Simulation summary

formula	system	method	remark	energy (enthalpy) relative to AbbA BccB stacking [meV per unit cell]	distance from the top atomic plane of the lower layer to the bottom atomic plane of the upper layer [angstrom]
parallel InSe bilayer at 50% of the interlayer displacement from AbbA BccB to AbbA CaaC stacking	compressive normal stress of 2 GPa across the layers, letters run bottom to top, capital letters denote anions	optB86b-vdW	not checked against measurements; sensitive to the choice of valence shells	43.76	2.854